Relaxed structures from a DFT study of the reaction SiCl3* → SiCl2* + Cl* (decomposition of an adsorbed fragment; the group's Cl moves to a surface Si atom that is two bonds from its site, and its Si atom bonds to a surface Ge atom that is two bonds from its site) at the two atoms of one dimer (Si-SiCl3 and Si-Cl) on otherwise clean Si0.5Ge0.5(001)-2×1, strained to the lattice of Si (−2.0%)

They can include metastable forms and reference structures, such as a clean host or a free molecule. Learned potentials proposed many of the starting structures, and made any amorphous part.

A slab (Cl4Ge55H32Si58), relaxed in r2SCAN+rVV10 with the first 64 atoms held:
149
Lattice="15.3748 0 0 0 15.3748 0 0 0 25" pbc="T T F"
H 1.922 0.803 6.033
H 5.766 0.766 6
H 9.609 0.803 6.033
H 13.453 0.766 6
H 1.922 3.04 6.033
H 9.609 3.04 6.033
H 5.766 3.078 6
H 13.453 3.078 6
H 1.922 4.647 6.033
H 5.766 4.647 6.033
H 9.609 4.61 6
H 13.453 4.61 6
H 1.922 6.884 6.033
H 5.766 6.884 6.033
H 9.609 6.922 6
H 13.453 6.922 6
H 1.922 8.453 6
H 5.766 8.453 6
H 9.609 8.453 6
H 13.453 8.491 6.033
H 13.453 10.728 6.033
H 1.922 10.765 6
H 5.766 10.765 6
H 9.609 10.765 6
H 1.922 12.335 6.033
H 5.766 12.335 6.033
H 9.609 12.297 6
H 13.453 12.335 6.033
H 1.922 14.571 6.033
H 5.766 14.571 6.033
H 9.609 14.609 6
H 13.453 14.571 6.033
Si 1.922 1.922 7.018
Ge 5.766 1.922 7.018
Si 9.609 1.922 7.018
Ge 13.453 1.922 7.018
Si 1.922 5.766 7.018
Si 5.766 5.766 7.018
Ge 9.609 5.766 7.018
Ge 13.453 5.766 7.018
Ge 1.922 9.609 7.018
Ge 5.766 9.609 7.018
Ge 9.609 9.609 7.018
Si 13.453 9.609 7.018
Si 1.922 13.453 7.018
Si 5.766 13.453 7.018
Ge 9.609 13.453 7.018
Si 13.453 13.453 7.018
Si 0 1.922 8.424
Ge 3.844 1.922 8.424
Si 7.687 1.922 8.424
Ge 11.531 1.922 8.424
Ge 0 5.766 8.424
Si 3.844 5.766 8.424
Ge 7.687 5.766 8.424
Ge 11.531 5.766 8.424
Ge 0 9.609 8.424
Si 3.844 9.609 8.424
Si 7.687 9.609 8.424
Si 11.531 9.609 8.424
Ge 0 13.453 8.424
Ge 3.844 13.453 8.424
Si 7.687 13.453 8.424
Si 11.531 13.453 8.424
Si 7.669 -0.001 9.794
Si 15.319 0.029 9.809
Ge 7.652 3.819 9.841
Si 11.567 3.85 9.847
Ge 15.32 3.815 9.847
Si 3.89 3.872 9.794
Si 0.001 7.684 9.811
Ge 3.844 7.681 9.818
Ge 7.675 7.709 9.85
Ge 11.573 7.707 9.823
Ge 3.865 11.508 9.826
Si 7.694 11.53 9.77
Si 11.565 11.544 9.768
Si 15.364 11.538 9.818
Ge 11.535 15.338 9.873
Ge 3.838 15.371 9.884
Si 1.844 0.029 11.148
Ge 1.97 3.816 11.145
Si 1.889 7.717 11.143
Si 9.643 7.694 11.144
Si 1.903 11.514 11.123
Si 9.631 11.559 11.063
Ge 9.619 3.817 11.206
Si 9.542 15.341 11.182
Si 13.47 0.011 11.293
Si 13.421 3.823 11.307
Ge 5.735 3.854 11.342
Ge 5.745 7.671 11.346
Ge 13.509 7.708 11.288
Ge 5.817 11.524 11.275
Ge 13.461 11.567 11.275
Ge 5.803 15.36 11.336
Si 9.699 9.64 12.356
Si 1.918 1.897 12.525
Si 9.586 1.861 12.548
Ge 1.917 5.791 12.538
Si 1.929 9.629 12.469
Ge 1.878 13.45 12.498
Si 9.551 13.405 12.506
Ge 9.553 5.815 12.589
Si 13.428 1.922 12.688
Si 13.546 9.634 12.693
Si 13.461 13.501 12.719
Ge 5.716 1.914 12.823
Ge 13.51 5.748 12.756
Ge 5.744 9.617 12.777
Ge 5.765 13.415 12.828
Ge 5.784 5.769 12.88
Si 7.904 9.61 13.79
Ge 11.52 9.585 13.919
Ge 0.032 1.876 14.035
Si 0.122 9.55 13.99
Si 3.69 9.709 14.044
Ge 11.413 13.58 13.99
Ge 11.46 1.812 14.065
Si 3.679 2 14.088
Ge 11.492 5.805 14.121
Si 0.096 5.933 14.128
Si 3.712 13.274 14.084
Si 7.787 13.326 14.146
Si 0.013 13.592 14.076
Ge 7.773 1.993 14.16
Ge 3.752 5.639 14.224
Ge 7.796 5.746 14.309
Si 0.942 3.902 14.847
Si 2.801 7.705 14.822
Si 0.919 11.587 14.766
Si 10.529 3.814 14.893
Ge 2.841 15.315 14.888
Si 8.731 15.331 14.9
Ge 10.867 11.535 15.187
Si 10.826 7.768 15.269
Si 8.441 7.901 15.3
Si 8.429 11.328 15.291
Si 0.572 7.786 15.533
Ge 0.459 0.013 15.695
Ge 3.181 11.491 15.663
Ge 11.02 15.344 15.72
Ge 3.196 3.749 15.756
Ge 8.299 3.807 15.838
Si 7.83 9.612 16.865
Cl 5.773 9.531 17.101
Cl 11.648 7.814 17.166
Cl 11.756 11.586 17.182
Cl 8.654 9.664 18.739

A slab (Cl4Ge55H34Si58), relaxed in r2SCAN+rVV10 with the first 64 atoms held:
151
Lattice="15.3748 0 0 0 15.3748 0 0 0 25" pbc="T T F"
H 1.922 0.803 6.033
H 5.766 0.766 6
H 9.609 0.803 6.033
H 13.453 0.766 6
H 1.922 3.04 6.033
H 9.609 3.04 6.033
H 5.766 3.078 6
H 13.453 3.078 6
H 1.922 4.647 6.033
H 5.766 4.647 6.033
H 9.609 4.61 6
H 13.453 4.61 6
H 1.922 6.884 6.033
H 5.766 6.884 6.033
H 9.609 6.921 6
H 13.453 6.921 6
H 1.922 8.453 6
H 5.766 8.453 6
H 9.609 8.453 6
H 13.453 8.491 6.033
H 13.453 10.728 6.033
H 1.922 10.765 6
H 5.766 10.765 6
H 9.609 10.765 6
H 1.922 12.335 6.033
H 5.766 12.335 6.033
H 9.609 12.297 6
H 13.453 12.335 6.033
H 1.922 14.571 6.033
H 5.766 14.571 6.033
H 9.609 14.609 6
H 13.453 14.571 6.033
Si 1.922 1.922 7.018
Ge 5.766 1.922 7.018
Si 9.609 1.922 7.018
Ge 13.453 1.922 7.018
Si 1.922 5.766 7.018
Si 5.766 5.766 7.018
Ge 9.609 5.766 7.018
Ge 13.453 5.766 7.018
Ge 1.922 9.609 7.018
Ge 5.766 9.609 7.018
Ge 9.609 9.609 7.018
Si 13.453 9.609 7.018
Si 1.922 13.453 7.018
Si 5.766 13.453 7.018
Ge 9.609 13.453 7.018
Si 13.453 13.453 7.018
Si 0 1.922 8.424
Ge 3.844 1.922 8.424
Si 7.687 1.922 8.424
Ge 11.531 1.922 8.424
Ge 0 5.766 8.424
Si 3.844 5.766 8.424
Ge 7.687 5.766 8.424
Ge 11.531 5.766 8.424
Ge 0 9.609 8.424
Si 3.844 9.609 8.424
Si 7.687 9.609 8.424
Si 11.531 9.609 8.424
Ge 0 13.453 8.424
Ge 3.844 13.453 8.424
Si 7.687 13.453 8.424
Si 11.531 13.453 8.424
Si 15.317 0.027 9.81
Ge 7.661 3.82 9.838
Ge 15.318 3.814 9.848
Si 3.889 3.871 9.794
Si 11.575 3.851 9.845
Ge 3.837 7.682 9.816
Ge 7.673 7.709 9.846
Ge 11.566 7.705 9.825
Si 15.37 7.684 9.812
Ge 3.868 11.508 9.828
Si 7.693 11.531 9.767
Si 11.566 11.545 9.768
Si 15.364 11.539 9.817
Si 7.673 15.372 9.796
Ge 11.536 15.339 9.873
Ge 3.834 15.369 9.882
Si 1.843 0.029 11.149
Ge 1.969 3.813 11.145
Si 1.884 7.714 11.144
Si 9.631 7.689 11.146
Si 1.904 11.512 11.121
Si 9.628 11.566 11.059
Ge 9.628 3.83 11.201
Si 9.547 15.343 11.188
Si 13.468 0.007 11.297
Si 13.424 3.821 11.315
Ge 5.743 3.852 11.333
Ge 5.739 7.68 11.335
Ge 13.503 7.706 11.29
Ge 5.822 11.524 11.279
Ge 13.463 11.567 11.274
Ge 5.801 15.354 11.328
Si 9.698 9.643 12.34
Si 1.917 1.896 12.527
Si 9.615 1.876 12.527
Ge 1.913 5.786 12.539
Si 1.929 9.628 12.468
Ge 1.884 13.447 12.497
Si 9.565 13.406 12.514
Ge 9.586 5.818 12.592
Si 13.423 1.912 12.694
Si 13.539 9.635 12.691
Si 13.458 13.496 12.725
Ge 5.704 1.908 12.809
Ge 13.501 5.751 12.764
Ge 5.749 9.617 12.782
Ge 5.773 13.417 12.832
Ge 5.759 5.774 12.858
Si 7.916 9.611 13.784
Ge 11.504 9.608 13.903
Ge 0.031 1.877 14.036
Si 0.119 9.551 13.988
Si 3.691 9.709 14.043
Ge 11.415 13.527 14.018
Ge 11.443 1.836 14.05
Ge 7.782 1.907 14.102
Si 3.678 1.999 14.09
Ge 11.477 5.782 14.113
Si 0.092 5.929 14.128
Si 3.717 13.273 14.085
Si 0.017 13.593 14.074
Ge 3.745 5.637 14.226
Si 7.798 13.319 14.154
Ge 7.78 5.84 14.259
Si 2.8 7.707 14.82
Si 0.925 11.587 14.759
Si 0.938 3.901 14.852
Ge 2.842 15.312 14.889
Si 8.796 15.293 14.919
Si 10.925 3.802 15.292
Si 10.871 7.772 15.25
Si 8.482 7.926 15.31
Si 8.463 11.325 15.276
Ge 10.891 11.504 15.26
Ge 8.495 3.825 15.445
Si 0.573 7.784 15.527
Ge 0.46 0.015 15.693
Ge 3.183 11.49 15.662
Ge 11.074 15.35 15.695
Ge 3.197 3.747 15.759
H 11.471 11.457 16.679
H 7.975 3.722 16.885
Si 7.836 9.637 16.859
Cl 11.7 7.919 17.144
Cl 5.785 9.533 17.116
Cl 11.781 3.74 17.181
Cl 8.677 9.712 18.732

A slab (Cl4Ge55H32Si58), relaxed in r2SCAN+rVV10 with the first 64 atoms held:
149
Lattice="15.3748 0 0 0 15.3748 0 0 0 25" pbc="T T F"
H 1.922 0.803 6.033
H 5.766 0.766 6
H 9.609 0.803 6.033
H 13.453 0.766 6
H 1.922 3.04 6.033
H 9.609 3.04 6.033
H 5.766 3.078 6
H 13.453 3.078 6
H 1.922 4.647 6.033
H 5.766 4.647 6.033
H 9.609 4.61 6
H 13.453 4.61 6
H 1.922 6.884 6.033
H 5.766 6.884 6.033
H 9.609 6.921 6
H 13.453 6.921 6
H 1.922 8.453 6
H 5.766 8.453 6
H 9.609 8.453 6
H 13.453 8.491 6.033
H 13.453 10.728 6.033
H 1.922 10.765 6
H 5.766 10.765 6
H 9.609 10.765 6
H 1.922 12.335 6.033
H 5.766 12.335 6.033
H 9.609 12.297 6
H 13.453 12.335 6.033
H 1.922 14.571 6.033
H 5.766 14.571 6.033
H 9.609 14.609 6
H 13.453 14.571 6.033
Si 1.922 1.922 7.018
Ge 5.766 1.922 7.018
Si 9.609 1.922 7.018
Ge 13.453 1.922 7.018
Si 1.922 5.766 7.018
Si 5.766 5.766 7.018
Ge 9.609 5.766 7.018
Ge 13.453 5.766 7.018
Ge 1.922 9.609 7.018
Ge 5.766 9.609 7.018
Ge 9.609 9.609 7.018
Si 13.453 9.609 7.018
Si 1.922 13.453 7.018
Si 5.766 13.453 7.018
Ge 9.609 13.453 7.018
Si 13.453 13.453 7.018
Si 0 1.922 8.424
Ge 3.844 1.922 8.424
Si 7.687 1.922 8.424
Ge 11.531 1.922 8.424
Ge 0 5.766 8.424
Si 3.844 5.766 8.424
Ge 7.687 5.766 8.424
Ge 11.531 5.766 8.424
Ge 0 9.609 8.424
Si 3.844 9.609 8.424
Si 7.687 9.609 8.424
Si 11.531 9.609 8.424
Ge 0 13.453 8.424
Ge 3.844 13.453 8.424
Si 7.687 13.453 8.424
Si 11.531 13.453 8.424
Si 15.324 0.031 9.808
Ge 7.653 3.819 9.842
Si 3.89 3.872 9.795
Si -0.001 7.682 9.807
Ge 3.838 7.68 9.816
Ge 7.664 7.711 9.844
Ge 11.565 7.706 9.824
Ge 3.863 11.508 9.823
Si 7.687 11.533 9.766
Si 11.567 11.545 9.763
Si 15.369 11.539 9.811
Si 7.683 15.366 9.809
Si 11.565 3.848 9.853
Ge 15.315 3.814 9.852
Ge 11.541 15.338 9.876
Ge 3.843 15.372 9.882
Si 1.85 0.035 11.147
Ge 1.969 3.815 11.146
Si 1.884 7.711 11.142
Si 9.626 7.655 11.138
Si 1.902 11.512 11.121
Si 9.63 11.559 11.051
Ge 9.616 3.815 11.21
Si 9.564 15.35 11.213
Ge 5.805 0.003 11.336
Si 13.476 0.031 11.292
Si 13.418 3.824 11.319
Ge 5.734 3.859 11.341
Ge 5.736 7.658 11.341
Ge 13.507 7.685 11.28
Ge 5.812 11.526 11.274
Ge 13.465 11.57 11.26
Si 9.653 9.626 12.313
Si 1.915 1.898 12.53
Ge 1.912 5.789 12.543
Si 1.923 9.626 12.464
Si 9.543 13.373 12.535
Ge 1.887 13.451 12.488
Si 9.592 1.871 12.572
Ge 9.564 5.805 12.604
Si 13.41 1.925 12.711
Si 13.568 9.63 12.655
Si 13.498 13.506 12.695
Ge 5.731 1.926 12.832
Ge 13.483 5.748 12.779
Ge 5.721 9.611 12.762
Ge 5.748 13.426 12.813
Ge 5.801 5.77 12.888
Ge 11.528 9.523 13.841
Si 7.874 9.608 13.774
Ge 0.027 1.883 14.037
Si 0.119 9.543 13.99
Si 3.68 9.706 14.04
Ge 11.486 13.663 14.018
Ge 11.427 1.91 14.067
Si 3.685 2.01 14.086
Ge 11.451 5.749 14.124
Si 0.086 5.926 14.126
Si 3.707 13.283 14.082
Si 7.759 13.375 14.139
Si 0.032 13.601 14.073
Ge 7.771 2.079 14.186
Ge 3.758 5.638 14.221
Ge 7.81 5.716 14.323
Si 2.797 7.698 14.819
Ge 10.739 11.54 14.833
Si 0.919 11.584 14.753
Si 8.696 0.02 14.87
Si 0.941 3.904 14.856
Ge 2.844 15.329 14.887
Si 10.832 7.751 15.242
Si 8.446 7.902 15.277
Si 8.365 11.357 15.256
Si 10.788 3.824 15.351
Si 0.568 7.778 15.531
Ge 0.462 0.022 15.695
Ge 10.981 0.048 15.685
Ge 3.177 11.492 15.655
Ge 3.199 3.753 15.758
Ge 8.339 3.833 15.904
Si 7.872 9.613 16.844
Cl 11.875 3.758 17.138
Cl 11.684 7.971 17.119
Cl 5.822 9.583 17.126
Cl 8.74 9.725 18.7

A slab (Cl4Ge55H32Si58), relaxed in r2SCAN+rVV10 with the first 64 atoms held:
149
Lattice="15.3748 0 0 0 15.3748 0 0 0 25" pbc="T T F"
H 1.922 0.803 6.033
H 5.766 0.766 6
H 9.609 0.803 6.033
H 13.453 0.766 6
H 1.922 3.04 6.033
H 9.609 3.04 6.033
H 5.766 3.078 6
H 13.453 3.078 6
H 1.922 4.647 6.033
H 5.766 4.647 6.033
H 9.609 4.61 6
H 13.453 4.61 6
H 1.922 6.884 6.033
H 5.766 6.884 6.033
H 9.609 6.921 6
H 13.453 6.921 6
H 1.922 8.453 6
H 5.766 8.453 6
H 9.609 8.453 6
H 13.453 8.491 6.033
H 13.453 10.728 6.033
H 1.922 10.765 6
H 5.766 10.765 6
H 9.609 10.765 6
H 1.922 12.335 6.033
H 5.766 12.335 6.033
H 9.609 12.297 6
H 13.453 12.335 6.033
H 1.922 14.571 6.033
H 5.766 14.571 6.033
H 9.609 14.609 6
H 13.453 14.571 6.033
Si 1.922 1.922 7.018
Ge 5.766 1.922 7.018
Si 9.609 1.922 7.018
Ge 13.453 1.922 7.018
Si 1.922 5.766 7.018
Si 5.766 5.766 7.018
Ge 9.609 5.766 7.018
Ge 13.453 5.766 7.018
Ge 1.922 9.609 7.018
Ge 5.766 9.609 7.018
Ge 9.609 9.609 7.018
Si 13.453 9.609 7.018
Si 1.922 13.453 7.018
Si 5.766 13.453 7.018
Ge 9.609 13.453 7.018
Si 13.453 13.453 7.018
Si 0 1.922 8.424
Ge 3.844 1.922 8.424
Si 7.687 1.922 8.424
Ge 11.531 1.922 8.424
Ge 0 5.766 8.424
Si 3.844 5.766 8.424
Ge 7.687 5.766 8.424
Ge 11.531 5.766 8.424
Ge 0 9.609 8.424
Si 3.844 9.609 8.424
Si 7.687 9.609 8.424
Si 11.531 9.609 8.424
Ge 0 13.453 8.424
Ge 3.844 13.453 8.424
Si 7.687 13.453 8.424
Si 11.531 13.453 8.424
Si 15.319 0.027 9.808
Ge 7.66 3.82 9.839
Ge 15.318 3.814 9.847
Si 3.889 3.872 9.794
Si 11.574 3.851 9.847
Ge 3.834 7.681 9.813
Ge 7.671 7.709 9.846
Ge 11.564 7.705 9.826
Si 15.369 7.684 9.81
Ge 3.869 11.508 9.828
Si 7.695 11.532 9.77
Si 11.567 11.545 9.768
Si 15.364 11.538 9.816
Si 7.676 15.372 9.798
Ge 11.536 15.338 9.874
Ge 3.835 15.369 9.881
Si 1.844 0.029 11.148
Ge 1.969 3.813 11.144
Si 1.882 7.714 11.143
Si 9.628 7.686 11.148
Si 1.904 11.511 11.12
Si 9.632 11.566 11.062
Ge 9.626 3.825 11.203
Si 9.549 15.34 11.195
Si 13.471 0.009 11.294
Si 13.425 3.823 11.315
Ge 5.742 3.853 11.334
Ge 5.735 7.681 11.332
Ge 13.504 7.707 11.287
Ge 5.822 11.526 11.28
Ge 13.464 11.568 11.274
Ge 5.802 15.354 11.328
Si 9.691 9.642 12.34
Si 1.918 1.896 12.525
Si 9.62 1.876 12.536
Ge 1.912 5.786 12.538
Si 1.926 9.628 12.467
Ge 1.886 13.447 12.495
Si 9.564 13.397 12.528
Ge 9.59 5.809 12.597
Si 13.427 1.913 12.691
Si 13.538 9.635 12.69
Si 13.464 13.499 12.723
Ge 5.704 1.909 12.808
Ge 13.502 5.755 12.762
Ge 5.744 9.614 12.779
Ge 5.775 13.419 12.833
Ge 5.758 5.777 12.858
Si 7.907 9.612 13.781
Ge 11.505 9.61 13.902
Ge 11.453 1.84 14.049
Ge 0.032 1.878 14.034
Si 0.117 9.552 13.986
Si 3.689 9.71 14.041
Ge 11.431 13.548 14.026
Ge 7.775 1.919 14.111
Si 3.679 2 14.088
Ge 11.481 5.787 14.117
Si 0.091 5.931 14.127
Si 3.718 13.275 14.083
Si 0.02 13.595 14.072
Ge 3.743 5.64 14.224
Si 7.796 13.318 14.161
Ge 7.77 5.843 14.268
Si 0.939 3.903 14.849
Si 2.797 7.709 14.82
Si 0.923 11.587 14.758
Ge 2.842 15.314 14.887
Si 8.789 15.299 14.91
Si 10.868 7.776 15.25
Si 10.939 3.803 15.292
Si 8.48 7.929 15.307
Si 8.456 11.324 15.276
Ge 10.897 11.512 15.273
Ge 8.493 3.829 15.476
Si 0.57 7.786 15.527
Ge 0.462 0.017 15.692
Ge 3.183 11.491 15.66
Ge 11.068 15.365 15.697
Ge 3.198 3.748 15.758
Si 7.829 9.636 16.857
Cl 11.695 7.925 17.144
Cl 5.777 9.52 17.108
Cl 11.83 3.741 17.165
Cl 8.663 9.705 18.732
